At the harmonic transition-state theory on r2SCAN+rVV10//rev-vdW-DF2 level, Ta(CH3)3Cl2* + AlCl3* → Ta(CH3)3Cl* + AlCl4* on Al3Ta(110) (Al termination) (remark: the same calculation in rev-vdW-DF2 missed its lab check on barriers; an adsorbed state has a lower form, perhaps behind a barrier; the barrier may be too low, as DFT didn't follow the whole path) shows a log10(kf/s⁻¹) at 200 °C, per site at unit coverages of 5.1, a log10(kf/s⁻¹) at 300 °C, per site at unit coverages of 6.1 and a log10(kf/s⁻¹) at 400 °C, per site at unit coverages of 6.9.

At the ωB97M-V//ωB97X-D3(BJ) level, BiF3⁻ formation by electron attachment to gas-phase BiF4 with loss of a neutral fluorine atom (remark: not checked against measurements) shows an Eth (thermochemical, 0 K) of -0.61 eV.

According to r2SCAN+rVV10, TiCl4 bound to hydroxylated monoclinic ZrO2(-111), areal density of bridging OH 4.5/nm² (coverage 0.75 per nm², intact) (remark: a bond of the surface opens) has a substrate deformation energy E_def,sub of 1.91 eV, an E_def(adsorbate) of 2.34 eV, an interaction energy of the deformed adsorbate and surface of -7.12 eV, an adsorption energy contribution from nonlocal vdW correlation of -0.57 eV, a change in zero-point energy upon adsorption of 0.03 eV and a maximum adsorbate vibrational wavenumber (harmonic approximation) of 426 cm⁻¹.

According to r2SCAN+rVV10, HfBr4/H(1 ML, fcc)/Ru(0001) (coverage 0.99 per nm², intact) (remark: not checked against measurements) has an adsorption energy (negative if bound) of -0.58 eV.

According to rev-vdW-DF2, the band of the bend of OH bonded to Hf and three Mg (the higher in wavenumber of 2 such; one mode per cell) at the reacting site after the step O-H* + HfCl4 → O-HfCl3* + HCl on hydroxylated MgO(111), with 13.1 bridging OH per nm² (0.9 nm² cell) (remark: not checked against measurements; the product may have lower forms) has an infrared intensity per cell for polarization perpendicular to the surface of 94 km/mol.

According to detailed balance with unit sticking on optB88-vdW//rev-vdW-DF2, CO/W(110) (remark: the same calculation in rev-vdW-DF2 missed its lab check on binding energies) has a log10 k_des(200 °C) in s⁻¹ of -4.0, a log10 k_des(300 °C) in s⁻¹ of -0.5 and a log10 k_des(400 °C) in s⁻¹ of 1.9.

According to DFT (r2SCAN), wurtzite GaN with In on 16.7% of the cation sites (stress-free, one quasi-random Ga40In8N48 cell) (remark: not checked against measurements) has a c-axis longitudinal acoustic velocity with piezoelectric stiffening of 7.60 km/s.

At the r2SCAN+rVV10 level, anatase TiO2 with 1 Sn for Ti in 8 formula units ((001) film at 0% biaxial strain, space group P-42m) (remark: not checked against measurements) shows a ⟨Ti–X⟩ bond length of 1.949 Å, a shortest Ti–X bond (X = any bonded atom) of 1.904 Å, a Ti effective coordination number of 5.9, a largest titanium shift from the ideal position of 0.07 Å, a ⟨Sn–X⟩ bond length of 2.032 Å and a shortest Sn–X bond (X = any bonded atom) of 2.014 Å.

According to r2SCAN+rVV10//rev-vdW-DF2, CuCl adsorbed on Cu(111) (remark: the same calculation in rev-vdW-DF2 missed its lab check) has an adsorption energy E_ads (negative = bound) of -2.93 eV and an energy of formation from Cu(s), HCl(g) and H2(g) of -0.47 eV.

At the DFT (r2SCAN) level, Sb at a substitutional site next to Cl in an interstitial position (Sb_{Si}–Cl_{i}) in silicon (Si) (net spin 1 μB at charge +1 and 0 μB at charge 0, in a metastable form at charge 0) (remark: one charge is never the lowest (negative U); the pair isn't bound at some charges; one vibration describes it poorly; from an extrapolated curve; such values missed their lab check) shows a Huang–Rhys factor in charge state 0, starting from the geometry of charge state +1 of 13.

At the HSE06-D3(BJ)//r2SCAN+rVV10 level, the reaction O-H* + Ru(dmpd)2 → O-Ru(dmpd)* + Hdmpd (Ru(dmpd)2 = bis(2,4-dimethylpentadienyl)ruthenium) at a full inhibitor layer of bis(dimethylamino)dimethylsilane (bound by SiMe2(NMe2)2 + H* → SiC4H12N* + C2H7N; 2.1 per nm²) on amorphous SiO2 with 4.1 OH/nm² (1.45 nm² cell) (remark: not checked against measurements; one patch of a glass that a learned potential made; the separated products may be too high; the slab has a lower form) shows a reaction energy between isolated reactants and isolated products of 1.50 eV.

According to scalar-relativistic PBE0, a pair of neutral Cl and Rb atoms in vacuum (lowest electronic state found, relative to the separate atoms) (remark: not checked against measurements) has a two-body interaction energy at 1.8 Å separation of 4.657 eV, a two-body interaction energy at 2 Å separation of -0.065 eV and a two-body interaction energy at 2.2 Å separation of -2.534 eV.